Simulation summary

1. lithium strontium antimonide (Li₄Sr₃Sb₄) (No. 71), structure optimized with r2SCAN, axes chosen so that c > b > a: r2SCAN + Boltzmann transport with a constant mean free path (remark: this method missed its lab check; without dispersion, so weakly bound layers or chains may lie too far apart; its Fermi surface is small, so slight doping could change this greatly; a component's sign depends on the scattering that is assumed; so anisotropic that a polycrystal's value can lie far from the mean) initial slope dρ_H/dB of the ordinary Hall resistivity for B ∥ a at 295 K (negative if electron-like) 77.0 ×10⁻¹⁰ m³/C, weak-field ordinary Hall coefficient at 295 K with the magnetic field along the b axis 216 ×10⁻¹⁰ m³/C, ordinary Hall resistivity per unit field ρH/B at 295 K for weak B along c (negative for electron-like conduction) -22.8 ×10⁻¹⁰ m³/C, ordinary ⟨RH⟩ (295 K, B → 0, orientation average) 90.1 ×10⁻¹⁰ m³/C
2. SrPd₂Bi₂ intermetallic (No. 129), r2SCAN lattice parameters and atomic positions: LAK + Boltzmann transport with a constant relaxation time (remark: the same calculation in r2SCAN missed its lab check on Hall coefficients for a constant mean free path; without dispersion, so weakly bound layers or chains may lie too far apart; a component's sign depends on the scattering that is assumed; so anisotropic that a polycrystal's value can lie far from the mean) initial slope dρ_H/dB of the ordinary Hall resistivity for B ∥ a at 295 K (negative if electron-like) 4.62 ×10⁻¹⁰ m³/C, ordinary Hall resistivity per unit field ρH/B at 295 K for weak B along c (negative for electron-like conduction) -0.895 ×10⁻¹⁰ m³/C, ordinary ⟨RH⟩ (295 K, B → 0, orientation average) 2.78 ×10⁻¹⁰ m³/C
3. lithium iridium boride (LiIrB) (No. 70), structure optimized with r2SCAN, axes chosen so that c > b > a: LAK + Boltzmann transport with a constant mean free path (remark: the same calculation in r2SCAN missed its lab check) initial slope dρ_H/dB of the ordinary Hall resistivity for B ∥ a at 295 K (negative if electron-like) 18.2 ×10⁻¹⁰ m³/C, weak-field ordinary Hall coefficient at 295 K with the magnetic field along the b axis 15.5 ×10⁻¹⁰ m³/C, ordinary Hall resistivity per unit field ρH/B at 295 K for weak B along c (negative for electron-like conduction) -23.0 ×10⁻¹⁰ m³/C, ordinary ⟨RH⟩ (295 K, B → 0, orientation average) 3.58 ×10⁻¹⁰ m³/C
4. CaIr2B2 (Fddd), r2SCAN structure, axes a < b < c: r2SCAN + spin-orbit coupling + Boltzmann transport with a constant relaxation time (remark: the same calculation in r2SCAN missed its lab check on Hall coefficients for a constant mean free path; the mean Hall coefficient's sign depends on the scattering that is assumed; so anisotropic that a polycrystal's value can lie far from the mean) initial slope dρ_H/dB of the ordinary Hall resistivity for B ∥ a at 295 K (negative if electron-like) 13.4 ×10⁻¹⁰ m³/C, weak-field ordinary Hall coefficient at 295 K with the magnetic field along the b axis 3.12 ×10⁻¹⁰ m³/C, ordinary Hall resistivity per unit field ρH/B at 295 K for weak B along c (negative for electron-like conduction) -13.0 ×10⁻¹⁰ m³/C, ordinary ⟨RH⟩ (295 K, B → 0, orientation average) 1.20 ×10⁻¹⁰ m³/C
5. Rh2Ge (Pnma), r2SCAN structure, axes b < a < c: HSE06 + Boltzmann transport with a constant relaxation time (remark: the same calculation in r2SCAN missed its lab check on Hall coefficients for a constant mean free path) initial slope dρ_H/dB of the ordinary Hall resistivity for B ∥ a at 295 K (negative if electron-like) 2.03 ×10⁻¹⁰ m³/C, weak-field ordinary Hall coefficient at 295 K with the magnetic field along the b axis 0.462 ×10⁻¹⁰ m³/C, ordinary Hall resistivity per unit field ρH/B at 295 K for weak B along c (negative for electron-like conduction) -4.89 ×10⁻¹⁰ m³/C, ordinary ⟨RH⟩ (295 K, B → 0, orientation average) -0.800 ×10⁻¹⁰ m³/C
6. rhodium telluride (Rh₃Te₂) (No. 63), r2SCAN-optimized geometry with lattice parameters a < c < b: PBEsol + Boltzmann transport with a constant mean free path (remark: the same calculation in r2SCAN missed its lab check; the mean Hall coefficient's sign depends on the scattering that is assumed; so anisotropic that a polycrystal's value can lie far from the mean) initial slope dρ_H/dB of the ordinary Hall resistivity for B ∥ a at 295 K (negative if electron-like) -4.81 ×10⁻¹⁰ m³/C, weak-field ordinary Hall coefficient at 295 K with the magnetic field along the b axis 0.262 ×10⁻¹⁰ m³/C, ordinary Hall resistivity per unit field ρH/B at 295 K for weak B along c (negative for electron-like conduction) 1.42 ×10⁻¹⁰ m³/C, ordinary ⟨RH⟩ (295 K, B → 0, orientation average) -1.04 ×10⁻¹⁰ m³/C
7. niobium nickel boride (NbNiB) (No. 63), DFT-r2SCAN optimised structure, c0 < a0 < b0: LAK + Boltzmann transport with a constant relaxation time (remark: the same calculation in r2SCAN missed its lab check on Hall coefficients for a constant mean free path; the mean Hall coefficient's sign depends on the scattering that is assumed; so anisotropic that a polycrystal's value can lie far from the mean) initial slope dρ_H/dB of the ordinary Hall resistivity for B ∥ a at 295 K (negative if electron-like) 0.429 ×10⁻¹⁰ m³/C, weak-field ordinary Hall coefficient at 295 K with the magnetic field along the b axis -1.25 ×10⁻¹⁰ m³/C, ordinary Hall resistivity per unit field ρH/B at 295 K for weak B along c (negative for electron-like conduction) -0.986 ×10⁻¹⁰ m³/C, ordinary ⟨RH⟩ (295 K, B → 0, orientation average) -0.601 ×10⁻¹⁰ m³/C
8. CsCl-type HfRh, r2SCAN lattice parameters and atomic positions: HSE06 + Boltzmann transport with a constant mean free path (remark: the same calculation in r2SCAN missed its lab check; the lattice has imaginary phonons at 295 K in one or more functionals) low-field Hall coefficient R0 at T = 295 K -0.772 ×10⁻¹⁰ m³/C
9. LaOs2B2 (Fddd), r2SCAN structure, axes a < b < c: r2SCAN + spin-orbit coupling + Boltzmann transport with a constant mean free path (remark: the same calculation in r2SCAN missed its lab check; the mean Hall coefficient's sign depends on the scattering that is assumed; so anisotropic that a polycrystal's value can lie far from the mean) initial slope dρ_H/dB of the ordinary Hall resistivity for B ∥ a at 295 K (negative if electron-like) -1.15 ×10⁻¹⁰ m³/C, weak-field ordinary Hall coefficient at 295 K with the magnetic field along the b axis 1.43 ×10⁻¹⁰ m³/C, ordinary Hall resistivity per unit field ρH/B at 295 K for weak B along c (negative for electron-like conduction) 3.65 ×10⁻¹⁰ m³/C, ordinary ⟨RH⟩ (295 K, B → 0, orientation average) 1.31 ×10⁻¹⁰ m³/C
10. Mg₂Ir₅SiB₂ (No. 127), r2SCAN lattice parameters and atomic positions: r2SCAN + spin-orbit coupling + Boltzmann transport with a constant relaxation time (remark: the same calculation in r2SCAN missed its lab check on Hall coefficients for a constant mean free path; the mean Hall coefficient's sign depends on the scattering that is assumed; so anisotropic that a polycrystal's value can lie far from the mean) initial slope dρ_H/dB of the ordinary Hall resistivity for B ∥ a at 295 K (negative if electron-like) 3.46 ×10⁻¹⁰ m³/C, ordinary Hall resistivity per unit field ρH/B at 295 K for weak B along c (negative for electron-like conduction) 9.82 ×10⁻¹⁰ m³/C, ordinary ⟨RH⟩ (295 K, B → 0, orientation average) 5.58 ×10⁻¹⁰ m³/C
11. Y₃Ni₄B₄C₃ (No. 139), r2SCAN lattice parameters and atomic positions: r2SCAN + spin-orbit coupling + Boltzmann transport with a constant relaxation time (remark: the same calculation in r2SCAN missed its lab check on Hall coefficients for a constant mean free path) initial slope dρ_H/dB of the ordinary Hall resistivity for B ∥ a at 295 K (negative if electron-like) -5.24 ×10⁻¹⁰ m³/C, ordinary Hall resistivity per unit field ρH/B at 295 K for weak B along c (negative for electron-like conduction) -4.83 ×10⁻¹⁰ m³/C, ordinary ⟨RH⟩ (295 K, B → 0, orientation average) -5.10 ×10⁻¹⁰ m³/C
12. Hg₂AsF₆ (No. 12), r2SCAN-optimized geometry with lattice parameters a < c < b: HSE06 + Boltzmann transport with a constant mean free path (remark: the same calculation in r2SCAN missed its lab check; without dispersion, so weakly bound layers or chains may lie too far apart; so anisotropic that a polycrystal's value can lie far from the mean; numerically unsure, as it hardly conducts in one direction) ordinary ⟨RH⟩ (295 K, B → 0, orientation average) 21.4 ×10⁻¹⁰ m³/C